Calculated properties

Compound & System & Functional & Remark & Log10 of the backward rate constant in s⁻¹ (300 °C, per site at unit coverages) \\
\hline
reaction IrO(MeCp)* → IrO* + (MeCp)* on Ir(100) & - & harmonic transition-state theory on RPBE//rev-vdW-DF2 & - & -2.3 \\
reaction Ru(C2H5)Cp(CO)2* → Ru(C2H4)Cp(CO)2* + H* on Ru(0001) & - & harmonic transition-state theory on RPBE//rev-vdW-DF2 & a ligand is bound by another atom than usual; an adsorbate's ring lies on the surface, and has nearly left its metal & -4.8 \\
reaction Rh(EtCp)(cod)* + O* → Rh(EtCp)* + cyclo[CH(O)CH2CH2CHCHCH2CH2CH]* on Rh(100) & cod: 1,5-cyclooctadiene & harmonic transition-state theory on r²SCAN+rVV10//rev-vdW-DF2 & the same calculation in rev-vdW-DF2 missed its lab check on barriers; only an estimate, as no saddle converged & -30.6 \\
CH₃NCH* dissociating to CH₃N* + CH* on Al/Cu-terminated θ-CuAl₂ (101) & - & harmonic transition-state theory on rev-vdW-DF2 & this method missed its lab check on barriers; a lower path, on which other bonds change too, may exist; a lower minimum than the products' lies just after the saddle & -2.9 \\